At the DFT-PBEsol level, Ti- and O-deficient SrTiO3 perovskite (1 V_Ti and 2 V_O in 4 formula units) (lowest-energy config. found, stress σ = 0, s.g. P1) (remark: not checked against measurements) shows a calculated band gap of 2.30 eV.

At the hybrid DFT (HSE06) level, monoclinic (P21/c) ZrO2 with Er on 12.5% of the cation sites and compensating vacancies on 3.12% of the O sites (stress-free, one quasi-random Zr28Er4O62 cell) (remark: not checked against measurements; 4f levels left out) shows a calculated band gap (counting any defect levels) of 5.11 eV.

At the hybrid DFT (HSE06) level, the tetragonal P42/nmc phase of ZrO2 with La (6.25% of cation sites) and Si (3.12% of cation sites), charge-balanced by vacancies on 1.56% of the O sublattice (0 GPa, Zr29La2SiO63 quasirandom supercell, single configuration) (remark: not checked against measurements) shows a calculated band gap (counting any defect levels) of 5.64 eV.

At the HSE06 on r²SCAN+rVV10 geometries level, rs-Al0.75Sc0.25N with 8.33 cation% La (0 GPa, Al32Sc12La4N48 quasirandom supercell, single configuration) (remark: this method missed its lab check) shows a calculated band gap (counting any defect levels) of 2.39 eV.

At the HSE06 on r²SCAN+rVV10 geometries level, tetragonal (P42/nmc) ZrO2 with Al on 6.25% of the cation sites and compensating vacancies on 1.56% of the O sites (clamped to the polar phase's (111) plane at 0% biaxial strain, in its own lowest orientation, one quasi-random Zr30Al2O63 cell) (remark: not checked against measurements) shows a calculated band gap (counting any defect levels) of 5.40 eV.

At the r²SCAN+rVV10 level, non-polar orthorhombic (Pbcn) Hf0.5Zr0.5O2 with Si on 3.12% of the cation sites (stress-free, one quasi-random Zr16Hf15SiO64 cell) (remark: not checked against measurements) shows a calculated band gap (counting any defect levels) of 4.81 eV.

At the DFT (LDA) level, the P21/c monoclinic phase of Hf0.5Zr0.5O2 with La dopants on 3.12% of cation sites and Ta co-dopants on 3.12% (0 GPa, Hf15Zr15LaTaO64 quasirandom supercell, single configuration) (remark: not checked against measurements) shows a calculated band gap (counting any defect levels) of 3.58 eV.

According to DFT-PBEsol, vacancy-compensated Nd-doped Pca2₁ HfO2, Nd on 6.25% of cation sites and vacancies on 1.56% of O sites ((001) film, +2% epitaxial strain, one Hf30Nd2O63 SQS supercell) (remark: not checked against measurements; 4f levels left out) has a calculated band gap (counting any defect levels) of 3.42 eV.

At the HSE06 on r²SCAN+rVV10 geometries level, polar orthorhombic (Pca21) HfO2 with Mg on 3.12% of the cation sites and compensating vacancies on 1.56% of the O sites ((001) film at -1% biaxial strain, one quasi-random Hf31MgO63 cell, uniform polarization reversal with oxygen crossing the cation planes, through Pbcm) shows a calculated band gap (at the transition state) of 5.10 eV.

According to r²SCAN+rVV10, tetragonal (P42/nmc) HfO2 with Si on 12.5% of the cation sites, with the dopants clustered on neighbouring sites (stress-free, Hf28Si4O64 cell) (remark: not checked against measurements; the tetragonal cell is distorted, and is tetragonal only on average) has a calculated band gap (counting any defect levels) of 4.61 eV.

According to r²SCAN+rVV10, t-PbTiO3, 180° domain wall, (100) wall plane (with a and b clamped to SrTiO3) (remark: not checked against measurements) has a calculated band gap (of a single domain, on the supercell's k-mesh) of 2.03 eV, a calculated band gap (with the walls, on the supercell's k-mesh) of 2.10 eV, a VBM position relative to the single-domain VBM of -0.04 eV and a conduction band edge relative to a single domain's of 0.03 eV.

At the r²SCAN+rVV10 level, B3-type GaN with cation-site occupancies of 12.5% Zn and 12.5% Hf (0 GPa, Ga36Zn6Hf6N48 quasirandom supercell, single configuration) (remark: the same calculation in HSE06 missed its lab check) shows a calculated band gap (counting any defect levels) of 1.79 eV.